formula, symmetry, case, functional, result
YPd3Ge, P4mm, +1% biaxial strain in the (001) plane, PBEsol, N(E) within ~0.2 eV of EF 0.543 states/eV per atom; energy relative to the unstrained structure 1.581 meV/atom; average in-plane stress (tensile positive) 1.361 GPa
TiCrCSi, "R3m, rhombohedral", P = 6 GPa, LDA, N(E) within ~0.2 eV of EF 0.931 states/eV per atom; mean carrier speed at the Fermi energy 2.338 10⁵ m/s
PdCoGeSi, Pmn21, -, r²SCAN, N(E) within ~0.2 eV of EF 0.340 states/eV per atom
NbMnC, "I-4m2, tetragonal", -, PBE, N(E) within ~0.2 eV of EF 0.625 states/eV per atom; spin polarisation of the electronic states near the Fermi level -24.05 %; maximum atom-resolved spin moment 2.123 μB
W2GeSi3, Cm, +2% uniaxial strain along [001], r²SCAN, N(E) within ~0.2 eV of EF 0.094 states/eV per atom; energy relative to the unstrained structure 6.331 meV/atom; uniaxial stress (tension positive) 7.279 GPa
TaNbSe3, "P21/m, monoclinic", P = 4 GPa, r²SCAN+rVV10, N(E) within ~0.2 eV of EF 0.380 states/eV per atom
KYAu2Al2, "Cm, monoclinic", -, PBE, N(E) within ~0.2 eV of EF 0.535 states/eV per atom
Cu3Zn2Al5, "Cm, monoclinic", -, PBEsol, N(E) within ~0.2 eV of EF 0.269 states/eV per atom
copper cobalt tin sulphide, "I-42m, tetragonal", -, PBE, N(E) within ~0.2 eV of EF 0.317 states/eV per atom; spin polarisation of the electronic states near the Fermi level -40.05 %; maximum atom-resolved spin moment 2.051 μB
Mo2RuN3, "P-6m2, hexagonal", -, PBEsol, N(E) within ~0.2 eV of EF 0.531 states/eV per atom
TiVSi4, "Amm2, orthorhombic", "biaxial ε∥ = +2.4%, (010) plane", PBEsol, N(E) within ~0.2 eV of EF 0.518 states/eV per atom; energy relative to the unstrained structure 12.02 meV/atom; average in-plane stress (tensile positive) 6.005 GPa
HfTi2N3, "Immm, orthorhombic", "uniaxial strain ∥ [100]: +2.4%, transverse dimensions constant", PBE, N(E) within ~0.2 eV of EF 0.431 states/eV per atom; energy relative to the unstrained structure 8.302 meV/atom; uniaxial stress (tension positive) 10.74 GPa
aluminium, "I41/amd, tetragonal", -, r²SCAN, N(E) within ~0.2 eV of EF 0.455 states/eV per atom; mean carrier speed at the Fermi energy 15.01 10⁵ m/s
CaSrRu2O6, Imm2, -, r²SCAN, N(E) within ~0.2 eV of EF 0.299 states/eV per atom; spin polarisation of the electronic states near the Fermi level -99.91 %; maximum atom-resolved spin moment 1.465 μB
Zr2TiVC4, "Pmmm, orthorhombic", uniaxial strain ε = +3% along [100], PBE, N(E) within ~0.2 eV of EF 0.327 states/eV per atom; energy relative to the unstrained structure 12.15 meV/atom; uniaxial stress (tension positive) 11.32 GPa
NbTi3C4, R-3m, -1% biaxial strain in the (0001) plane, PBE, N(E) within ~0.2 eV of EF 0.247 states/eV per atom